First-principles data

Crystal  Space group  Functional  Result
Pd$_{4}$Si$_{2}$Y  No. 136  r2SCAN meta-GGA  average Bader volume of Y 14.8 Å3; average Bader volume of Pd 18.0 Å3; average Bader volume of Si 13.5 Å3
Ge$_{3}$Ru$_{2}$Tb$_{3}$  No. 63  r2SCAN meta-GGA  average Bader volume of Tb 17.8 Å3; average Bader volume of Ru 21.6 Å3; average Bader volume of Ge 21.5 Å3
AuGe$_{2}$Pd$_{8}$  No. 71  r2SCAN meta-GGA  average Bader volume of Pd 15.8 Å3; average Bader volume of Au 17.3 Å3; average Bader volume of Ge 12.8 Å3
Pt$_{2}$Rh$_{2}$Ti$_{3}$  No. 12  r2SCAN meta-GGA  average Bader volume of Ti 9.3 Å3; average Bader volume of Rh 18.4 Å3; average Bader volume of Pt 20.3 Å3
SSbY$_{3}$  No. 62  r2SCAN+rVV10  average Bader volume of Y 19.4 Å3; average Bader volume of Sb 41.8 Å3; average Bader volume of S 26.4 Å3
CuSe$_{3}$SnY  No. 11  r2SCAN+rVV10  average Bader volume of Y 14.9 Å3; average Bader volume of Cu 13.4 Å3; average Bader volume of Sn 23.1 Å3; average Bader volume of Se 31.2 Å3
Co$_{2}$Ni$_{3}$Te$_{8}$  No. 12  r2SCAN meta-GGA  average Bader volume of Ni 12.6 Å3; average Bader volume of Co 12.2 Å3; average Bader volume of Te 29.9 Å3
Al$_{6}$La  No. 125  r2SCAN meta-GGA  average Bader volume of La 23.3 Å3; average Bader volume of Al 20.1 Å3
Ge$_{2}$La$_{6}$STe$_{3}$  No. 12  r2SCAN+rVV10  average Bader volume of La 24.2 Å3; average Bader volume of Ge 36.8 Å3; average Bader volume of Te 42.4 Å3; average Bader volume of S 31.1 Å3
monoclinic Cl3 Cu1 Nd4 O15 Te5  C2  r2SCAN meta-GGA  average Bader volume of Nd 16.3 Å3; average Bader volume of Cu 14.8 Å3; average Bader volume of Te 18.8 Å3; average Bader volume of Cl 29.3 Å3; average Bader volume of O 14.4 Å3
ordered Mg$_{0.7}$Zn$_{0.3}$  No. 12  r2SCAN meta-GGA  average Bader volume of Mg 9.1 Å3; average Bader volume of Zn 43.6 Å3
CrTe$_{6}$V$_{2}$  No. 12  r2SCAN+rVV10  average Bader volume of Cr 11.8 Å3; average Bader volume of V 11.4 Å3; average Bader volume of Te 33.9 Å3
F$_{5}$LiTh  No. 88  r2SCAN meta-GGA  average Bader volume of Li 3.0 Å3; average Bader volume of Th 16.2 Å3; average Bader volume of F 14.1 Å3
In$_{3}$MgSr$_{3}$  No. 12  r2SCAN meta-GGA  average Bader volume of Sr 23.8 Å3; average Bader volume of Mg 12.8 Å3; average Bader volume of In 51.4 Å3
BaGa$_{4}$Ir  No. 51  r2SCAN meta-GGA  average Bader volume of Ba 27.0 Å3; average Bader volume of Ir 23.6 Å3; average Bader volume of Ga 19.2 Å3
PPt$_{5}$Sn  No. 123  r2SCAN meta-GGA  average Bader volume of Pt 17.3 Å3; average Bader volume of Sn 13.9 Å3; average Bader volume of P 10.8 Å3